[r²SCAN] Dion–Jacobson layered perovskite CsBiNb₂O₇: electron effective mass along c = 0.53 m₀, electron effective mass along b = 0.69 m₀
[r²SCAN] Y6As3P2Te in C2/m: occupied P 3p band centre relative to EF = -2.89 eV, Te 5s electron count per atom (filled states) = 1.6, occupied Te 5s band centre relative to EF = -12.55 eV, Te 5p electron count per atom (filled states) = 4.5, occupied Te 5p band centre relative to EF = -4.15 eV
[r²SCAN] Cu1 La2 Pt4 Zn3 in P-4m2: electronic density of states at the Fermi level N(EF) = 0.41 per eV per atom
[r2SCAN+U+rVV10] H7 N2 O5 P1 V1 in P2₁: V 3d electron count per atom (filled states) = 3.0, centroid of the occupied V 3d PDOS (E_VBM = 0) = -3.05 eV, P 3p electron count per atom (filled states) = 1.0, centroid of the occupied P 3p PDOS (E_VBM = 0) = -6.21 eV, O 2p electron count per atom (filled states) = 5.0, centroid of the occupied O 2p PDOS (E_VBM = 0) = -3.85 eV
[r2SCAN+U] Rb4PuO5 in I4: E above hull = 23 meV/atom, density = 5.29 g cm⁻³
[r2SCAN+U] SrMoO3 in P21/m: average QTAIM atomic volume of Sr = 15.9 Å^3, average QTAIM atomic volume of Mo = 10.2 Å^3, average QTAIM atomic volume of O = 12.7 Å^3
[r2SCAN+rVV10] RbK2TlBr4 in P2/m: ΔHf = -1.71 eV per atom
[r²SCAN] RhSbS in Pmn21: closest Rh–S contact distance = 2.43 Å, closest Sb–S contact distance = 2.52 Å
[r²SCAN] Pd1 Si3 Sr2 Zn4 in P-4m2: interband part of Im ε(ω) at a photon energy of 0.5 eV = 34, interband part of Im ε(ω) at a photon energy of 0.75 eV = 17, interband part of Im ε(ω) at a photon energy of 1 eV = 20, interband part of Im ε(ω) at a photon energy of 1.25 eV = 18, interband part of Im ε(ω) at a photon energy of 1.5 eV = 12, interband part of Im ε(ω) at a photon energy of 2 eV = 19
[r²SCAN] Ir1 Y8 in P-62m: cell volume per atom = 30.3 A^3/atom
[HSE] Ba2MgTe3 in Pnma: calculated minimum direct band gap = 2.24 eV, calculated band-gap energy (incl. SOC) = 1.98 eV, calculated Eg^dir (with SOC) = 1.98 eV
[r2SCAN shifted to the HSE06 gap] Na2BaTa2O7 in I4/mmm: no(589 nm) = 1.99, refractive index for 589 nm light polarised parallel to the c-axis = 2.04
[r²SCAN] B6 Dy2 Re1 in Pbam: mean interband ε″ (800–2500 nm) = 18
[r²SCAN] K₅CmMo₄O₁₆ in P2/m: Mo 4d electron count per atom (filled states) = 3.4, centroid of the occupied Mo 4d PDOS (E_VBM = 0) = -4.02 eV, O 2p electron count per atom (filled states) = 4.8, centroid of the occupied O 2p PDOS (E_VBM = 0) = -2.33 eV
[r²SCAN] AgCoIO6 in C2: effective mass of electrons at an angle of 7° to the normal of the ab plane = 1.6 m₀, electron effective mass along b = 1.6 m₀, electron effective mass at 7° from the a axis = 18 m₀
[r2SCAN+U] As1 Cu1 O6 Pt1 in C2/c: closest As–O contact distance = 1.83 Å, closest Pt–O contact distance = 1.95 Å, closest Cu–O contact distance = 2.02 Å
[r²SCAN] B6 C3 Sc1 U2 in P6/mmm: interband part of Im ε(ω) at a photon energy of 0.5 eV = 48, interband part of Im ε(ω) at a photon energy of 0.75 eV = 40, interband part of Im ε(ω) at a photon energy of 1 eV = 30, interband part of Im ε(ω) at a photon energy of 1.25 eV = 29, interband part of Im ε(ω) at a photon energy of 1.5 eV = 22, interband part of Im ε(ω) at a photon energy of 2 eV = 16
[r²SCAN] La1 Rh2 Zr2 in I4/mmm: mean interband ε″ (800–2500 nm) = 29
[r²SCAN] Au1 Ba6 Rh1 Sr2 in Fm-3m: elastic constant C11 = 29.3 GPa, elastic constant C12 = 9.6 GPa, elastic constant C44 = 8.5 GPa
[r2SCAN+U] Ba2 Cr2 Cu1 F14 Zn1 in C2/c: main component Vzz of the EFG tensor at Cr = -1.93 ×10²¹ V/m², (Vxx − Vyy)/Vzz at the Cr site = 0.31, Cr NQCC (absolute value) = 7.00 MHz, max. NQR freq. (Cr) = 3.55 MHz
[HSE] LiYb(CN2)2 in Pbcn: largest absolute integrated magnetization in any Yb atomic sphere = 0.98 μ_B
[r²SCAN] Au1 Ge2 La5 in I4/mcm: net spin moment with SOC = 0.54 μB per formula unit
[r2SCAN+U] Cr7 O24 P6 in P-1: average QTAIM atomic volume of Cr = 9.3 Å^3, average QTAIM atomic volume of P = 2.7 Å^3, average QTAIM atomic volume of O = 13.3 Å^3
[r²SCAN] Bi6AmO12 in R-3: magnitude of ms(Am) with SOC = 3.20 μ_B, net spin moment with SOC = 2.88 μB per formula unit